{"compound": "rhombohedral NaCeSe₂", "space_group": "R3̄m", "method": "DFT-PBEsol", "net moment [μB per atom]": 0.25}
{"compound": "NiAs-type AlAs", "system": "(0001) in-plane biaxial strain of -1.2%", "method": "r2SCAN-L", "density of states within about 0.2 eV of the Fermi level [states/eV per atom]": 0.207, "mean Fermi velocity [10⁵ m/s]": 6.038, "energy relative to the unstrained cell [meV/atom]": 2.442, "mean in-plane stress, positive in tension [GPa]": -1.621}
{"compound": "cubic ZnAg₃", "space_group": "Pm3̄m", "method": "rSCAN", "density of states within about 0.2 eV of the Fermi level [states/eV per atom]": 0.258, "mean Fermi velocity [10⁵ m/s]": 13.10}
{"compound": "monoclinic CuAgGa₂Br₈", "space_group": "C2", "system": "under 6 GPa pressure", "method": "DFT (r2SCAN)", "volume [Å³ per atom]": 24.6}
{"compound": "rhombohedral SrPbS₂", "space_group": "R3̄m", "method": "DFT-PBEsol", "remark": "without LO-TO splitting", "top optical phonon [cm⁻¹]": 242}
{"compound": "cubic NaRa₂O₆Br", "space_group": "Fm3̄m", "system": "(001) in-plane biaxial strain of -0.5%", "method": "DFT-PBEsol", "energy relative to the unstrained cell [meV/atom]": 0.343, "mean in-plane stress, positive in tension [GPa]": -0.772}
{"compound": "rhombohedral Zn₆S₃Se₂Te", "space_group": "R3m", "method": "PET-OMat-S (machine-learned potential)", "energy of formation [eV per atom]": -0.69}
{"compound": "cubic Na₈Se₃O", "space_group": "Pm3̄m", "method": "DFT-PBEsol", "density [g/cm³]": 2.655, "mean distance to the nearest neighbour [Å]": 2.684, "lattice constant a [Å]": 6.489, "mean distance from O to its 8 nearest neighbours [Å]": 2.619, "mean distance from Se to its 8 nearest neighbours [Å]": 2.879}
{"compound": "rhombohedral HfInSeS", "space_group": "R3m", "method": "HSEsol", "density of states within about 0.2 eV of the Fermi level [states/eV per atom]": 0.353, "mean Fermi velocity [10⁵ m/s]": 6.377}
{"compound": "cubic V₂MoMn", "space_group": "F4̄3m", "method": "hybrid DFT (HSE06)", "volume [Å³ per atom]": 12.8}
{"compound": "Na2LiGaI4", "space_group": "I4/mmm", "method": "PET-OMat-S (machine-learned potential)", "shear modulus (Hill average) [GPa]": 8.89, "Young's modulus (Hill average) [GPa]": 22.53, "elastic constant C11 [GPa]": 31.99, "elastic constant C12 [GPa]": 6.08, "elastic constant C13 [GPa]": 8.38, "elastic constant C33 [GPa]": 35.58}
{"compound": "tetragonal Hf₂Zr₂VMoNi₂", "space_group": "I4mm", "method": "PET-OMat-S (machine-learned potential)", "bulk modulus [GPa]": 124}
{"compound": "hexagonal Mg₃ZnAl₃Ge₂", "space_group": "P6̄2m", "method": "WC", "density of states within about 0.2 eV of the Fermi level [states/eV per atom]": 0.269}
{"compound": "TaNbAg3", "space_group": "Cmcm", "method": "DFT (r2SCAN)", "density [g/cm³]": 11.48, "mean distance to the nearest neighbour [Å]": 2.826, "lattice constant a [Å]": 3.999, "lattice constant b [Å]": 21.63, "lattice constant c [Å]": 3.995, "mean distance from the Ag site to its 12 nearest neighbours [Å]": 2.903}
{"compound": "rhombohedral Bi₃Sb₃WO₁₂", "space_group": "R3", "method": "MACE-MPA-0 (machine-learned potential)", "volume [Å³ per atom]": 16.4}
{"compound": "Y4Hf3ZrAs4", "space_group": "C2/m", "method": "optB88-vdW", "density of states within about 0.4 eV of the Fermi level [states/eV per atom]": 0.855}